1. RbBiZn2Br8 (space group R-3): r²SCAN+rVV10 electron effective mass m* 0.88 m_e
2. C₁₃H₁₃NO₃ (space group P1̄): r²SCAN+rVV10 electron effective mass m* 5.70 m_e
3. Ba4Te3F2 (space group C2/m): r²SCAN+rVV10 E_hull 80 meV atom⁻¹, atomisation energy per atom 4.77 eV/atom, density 5.33 g/cm^3, spin-orbit-corrected formation energy per atom -2.743 eV/atom
4. SrCu9Al4 (space group I4/mcm): r2SCAN meta-GGA absorptive part of the interband relative permittivity at 0.5 eV 136, absorptive part of the interband relative permittivity at 0.75 eV 72, absorptive part of the interband relative permittivity at 1 eV 39, absorptive part of the interband relative permittivity at 1.25 eV 22, absorptive part of the interband relative permittivity at 1.5 eV 13, absorptive part of the interband relative permittivity at 2 eV 11
5. Al2 La3 O9 Ti1 (space group C2/m): r²SCAN+U electron occupation of the 5d subshell per lanthanum atom 1.1, occupied La 5d band centre relative to the VBM -5.72 eV, electron occupation of the 4f subshell per lanthanum atom 0.2, occupied La 4f band centre relative to the VBM -4.62 eV, electron occupation of the 3p subshell per aluminum atom 0.6, occupied Al 3p band centre relative to the VBM -6.94 eV
6. La6Ge2Se3S (space group C2/m): r²SCAN+rVV10 R(450 nm) 28 %, R(550 nm) 27 %, R(633 nm) 30 %, R(650 nm) 31 %
7. Mn2 O5 Ta1 (space group Cmcm): r²SCAN+U Mn magnetic moment 3.78 μB, Ta magnetic moment 0.04 μB
8. Al3 Au4 Ba2 In1 (space group P4̄m2): r2SCAN meta-GGA R(450 nm) 62 %, R(550 nm) 71 %, R(633 nm) 69 %, R(650 nm) 68 %
9. Rh2 S3 (space group R3̄c): r2SCAN meta-GGA first-neighbor distance r(Rh–S) 2.35 Å
10. Ba11 Sb10 (space group Immm): r²SCAN+rVV10 C11 70.5 GPa, C12 18.5 GPa, C13 19.5 GPa, C22 63.9 GPa, C23 19.2 GPa, C33 43.0 GPa
11. Fe2 S4 V1 (space group Cm): r2SCAN meta-GGA electron DOS effective mass 3.9 m_e, CB effective density of states at 300 K 1.9e+20 cm^-3, ΔE to next CB (same spin) 0.12 eV, hole effective mass 2.0 m_e, hole density-of-states effective mass 2.6 m_e, valence band effective density of states Nv at 300 K 1.1e+20 cm^-3
12. Ga3 Pd1 Sc4 (space group Pmm2): r2SCAN meta-GGA avg. Bader charge (Sc) 1.49 e, avg. Bader charge (Pd) -1.82 e, avg. Bader charge (Ga) -1.38 e
13. La2 Mg1 Sr1 (space group Immm): r2SCAN meta-GGA average volume per atom 37.5 Å3/atom
14. Cs2 O4 Si1 Zn1 (space group Cmc2₁): r2SCAN meta-GGA ΔHf -2.30 eV/atom
15. B2 Ir5 Mg2 Ti1 (space group P4/mbm): r2SCAN meta-GGA bare intraband plasma frequency ħω_p 3.85 eV, minimum unscreened plasma energy over polarizations 3.11 eV, lowest-energy plasmon 17.70 eV, solar absorptivity of the opaque material 49 %, visible light transmission (VLT) through a 10 nm film 24 %, energy width ΔE of the hyperbolic window 0.00 eV
16. Au5 Bi1 Pd6 (space group Immm): r2SCAN meta-GGA abs. cross section per particle volume (small sphere in water, 400–700 nm) 19 μm²/μm³, abs. cross section per particle volume (small sphere in water, 700–1350 nm) 4.3 μm²/μm³
17. As4 Ni3 Pd1 Ti2 Zr1 (space group Pm): r2SCAN meta-GGA ΔHf -0.78 eV/atom
18. Al6 Ga1 Zn5 (space group P2/m): r2SCAN meta-GGA absorptive part of the interband relative permittivity at 3 eV 9.6, absorptive part of the interband relative permittivity at 5 eV 1.3
19. Al3 Rh1 Zr3 (space group Cmcm): r2SCAN meta-GGA electron occupation of the 4d subshell per zirconium atom 3.0, centroid of the occupied Zr 4d PDOS (EF = 0) -1.66 eV, electron occupation of the 4d subshell per rhodium atom 8.4, centroid of the occupied Rh 4d PDOS (EF = 0) -3.07 eV, electron occupation of the 3p subshell per aluminum atom 2.3, centroid of the occupied Al 3p PDOS (EF = 0) -2.73 eV
20. Ir1 Ti2 (space group I4/mmm): r2SCAN meta-GGA electron occupation of the 3d subshell per titanium atom 2.9, centroid of the occupied Ti 3d PDOS (EF = 0) -1.78 eV, electron occupation of the 5d subshell per iridium atom 8.0, centroid of the occupied Ir 5d PDOS (EF = 0) -3.68 eV
21. LaTiIr2Al (space group I-4m2): r2SCAN meta-GGA avg. Bader charge (La) 1.56 e, avg. Bader charge (Ti) 1.41 e, avg. Bader charge (Ir) -2.41 e, avg. Bader charge (Al) 1.85 e
22. EuZrS3 (space group Pnma): r2SCAN meta-GGA absorptive part of the interband relative permittivity at 0.5 eV 11, absorptive part of the interband relative permittivity at 0.75 eV 4.2, absorptive part of the interband relative permittivity at 1 eV 4.8, absorptive part of the interband relative permittivity at 1.25 eV 1.9, absorptive part of the interband relative permittivity at 1.5 eV 2.0, absorptive part of the interband relative permittivity at 2 eV 1.8
23. C3 Cr1 La2 W1 (space group Cm): r2SCAN meta-GGA magnetic moment 0.00 μB/atom
24. Pd3Au3Ga2 (space group P-62m): r2SCAN meta-GGA electron occupation of the 4d subshell per palladium atom 9.3, centroid of the occupied Pd 4d PDOS (EF = 0) -3.13 eV, electron occupation of the 5d subshell per gold atom 9.7, centroid of the occupied Au 5d PDOS (EF = 0) -4.31 eV, electron occupation of the 4s subshell per gallium atom 1.2, centroid of the occupied Ga 4s PDOS (EF = 0) -7.29 eV